formula & symmetry & system & functional & remark & ω$_{max}$(Γ) [cm-1] \\
\hline
Ga2Al2BAs5 & R3m & +1.5% biaxial strain in the (10-10) plane, other dimensions held & DFT (PBEsol) & without LO-TO splitting & 605 \\
Cs1 Ga1 Se2 & C2/c & 1 GPa & DFT (PBEsol) & without LO-TO splitting & 287 \\
Ba2 La1 Nb1 O6 & R-3 & under biaxial strain of -0.8% in the (0001) plane & DFT (PBEsol) & without LO-TO splitting & 763 \\
Ga1 Ru1 Sc1 & Cmcm & - & MACE-MPA-0 (machine-learned potential) & without LO-TO splitting & 254 \\
Ag2 Cd1 S3 Se1 Sn1 & Cm & - & PET-MAD-S 1.6 (machine-learned potential) & without LO-TO splitting & 319 \\
Au2 Mg1 Si2 Sr1 & P-3m1 & at the lattice parameters of SrMgCu$_2$Si$_2$ & HSE06 hybrid DFT & without LO-TO splitting & 342 \\
In1 La2 Mg1 N1 & P4/mmm & - & HSE06 hybrid DFT & without LO-TO splitting & 333 \\
As2 La1 Ni1 Pd1 & I-4m2 & +1.5% (110) biaxial strain, out-of-plane dimension fixed & HSE06 hybrid DFT & without LO-TO splitting & 218 \\
O4 Rb3 V1 & I-42m & at the lattice parameters of K$_3$VO$_4$ & r2SCAN meta-GGA & without LO-TO splitting & 867 \\
SrLa2Te2F4 & I4/mmm & - & DFT (PBEsol) & without LO-TO splitting & 356 \\
Cu1 Pd1 Rh1 Ti1 & Pmmm & - & r2SCAN meta-GGA & without LO-TO splitting & 237 \\
GaAl2BSb4 & R3m & - & r2SCAN meta-GGA & without LO-TO splitting & 553 \\